First-principles data

When LaTi(BO3)2 [P2_1/m, no. 11] is calculated with r²SCAN+U (remark: the magnetic order is undecided), the maximum local magnetic moment is 0.72 μB, the magnetisation μ0M is 0.10 T and the magnetic energy difference ΔE = E_other − EFM (lowest-energy other order) is 0.0 meV per magnetic atom.

When LiBe2BO4 [Pc] is calculated with r²SCAN, the B0 is 198 GPa.

When AgInTeSe [Pna21] is calculated with r²SCAN+rVV10, the mass density is 5.86 g/cm³, the energy relative to competing phases is 13 meV per atom and the E_coh is 3.15 eV atom⁻¹.

We ran Boltzmann equation in PET-MAD, on a structure that the potential relaxed and DFT didn't on CsK2AsTe3 [P213] (temperature: 300) and found that its ratio of coherences' conductivity κC to total lattice thermal conductivity at room temperature (Boltzmann equation, machine-learned force field) is 31.42 %, its four-phonon scattering fraction for heat-carrying phonons at room temperature (BTE, MLIP) is 11.9 %, its phonon mean free path at 50% cumulative lattice thermal conductivity at room temperature (BTE, machine-learning potential) is 13.6 nm, its κL along a at room temperature (MLIP, BTE) is 0.27 W m⁻¹ K⁻¹, its lattice contribution to the thermal conductivity along b at room temperature (Boltzmann transport, ML interatomic potential) is 0.27 W m⁻¹ K⁻¹ and its lattice thermal conductivity κL in the c direction at room temperature from the phonon BTE with a machine learning interatomic potential is 0.27 W m⁻¹ K⁻¹.

When K2PdO2 [Immm, no. 71] is calculated with PBEsol, the formation energy per atom is -1.08 eV atom⁻¹.

We ran r²SCAN on ScSbO4 [I4_1md, no. 109] and found that its mass density is 5.39 g/cm³ and its E_coh is 5.52 eV atom⁻¹.

We ran r²SCAN on W6RuPt [Pm-3, no. 200] and found that its volume is 15.6 Å³ per atom.

We ran r²SCAN on Mg2ZnSbAs [P3m1, no. 156] and found that its mass density is 4.66 g/cm³, its energy relative to competing phases is 20 meV per atom and its E_coh is 2.54 eV atom⁻¹.